| crystal | symmetry | system | functional | remark | result |
|---|---|---|---|---|---|
| substitutional S on Sc sites at the Σ5 (210)[001] STGB in L1₂ Al$_3$Sc | - | 2.68 at/nm² of solute | r2SCAN | - | minimum S-Al internuclear distance 2.54 Å; minimum S-Sc internuclear distance 2.76 Å; Q$_{Bader}$ of solute S -1.85 e; change in grain boundary normal expansion with respect to the clean boundary 0.07 Å |
| gaseous RhI | - | name: rhodium monoiodide | CCSD(T)//ωB97X-D3(BJ) | not checked against measurements; includes a large, rough spin-orbit shift | first vertical ionization energy 8.26 eV |
| gas-phase ion-pair formation e⁻ + ZnCl(dmae) → Zn(dmae)⁺ + Cl⁻ + e⁻ | - | dmae: 2-dimethylaminoethoxo | r²SCAN-D4//ωB97X-D3(BJ) | not checked against measurements | E$_{th}$ (thermochemical, 0 K) 7.78 eV |
| amorphous oxide with a metal composition of In:Ga:Zn = 10:1:1 | - | In atom (bonded to 5 O; 3.62 Å from the defect) at an O vacancy holding one H (charge -1; as H on metal; the missing O was bonded to 3 In; nearest metals Ga at 1.6 Å, In at 2.1 Å, In at 2.1 Å, In at 2.2 Å and In at 3.9 Å) | HSE06 on r²SCAN geometries | such values missed their lab check, which had only other elements; a learned potential made the glass; it may ionize in a larger cell; metals trap two of the electrons, and in HSE06 such forms are almost never as stable as charge +1 | indium-115 quadrupolar coupling C_Q 209 MHz |
| bcc Mo symmetric tilt Σ9 (114)/[1$\bar{1}$0] GB with P solute | - | one solute per 0.84 nm² of boundary area | PBEsol | only its sign in r2SCAN was checked against measurements | Δ(2γ_int) per solute atom in the Rice-Wang model, solute at its most stable site on either fracture surface (negative = embrittling) -0.87 eV |
| α-quartz silicon dioxide | - | nearest-neighbor $\mathrm{V_{O}}$–$\mathrm{V_{O}}$ pair, charge +1, spin 1/2, about C1 symmetry, nucleus: O with 2 Si at 1.61 to 1.64 Å, 3.35 Å from the atom with the most spin | r²SCAN on HSE06 geometries | this charge is never the stable one | C$_Q$(¹⁷O) -4.85 MHz; Voronoi spin population of the atom 0.029 electrons |
| carbon | Fd$\bar{3}$m, #227 | point defect $\mathrm{Gd_{C}}$ | G₀W₀@r²SCAN + r²SCAN relaxation energies | not converged with the cell's size; the host's gap may be too narrow; not checked against measurements; 4f levels left out | transition level ε(1+/0) measured from the VBM 1.46 eV; transition level ε(0/1-) measured from the VBM 2.64 eV |
| bare W(110) | - | Mo(CO)6 adsorbed on a full inhibitor layer of butylamine (bound by BuNH2 → C4H10N* + ½ H2; 6.1 per nm²), less one molecule per cell,, 1.48 nm² cell, gas at 10 Pa | transition-state theory on rev-vdW-DF2//r²SCAN+rVV10 | not checked against measurements; it binds more strongly between the inhibitors; rates may be too high at low temperature; with estimated vibrations | base-10 logarithm of the equilibrium fractional coverage of the intact adsorbate at 250 °C, without reactions -10.0 |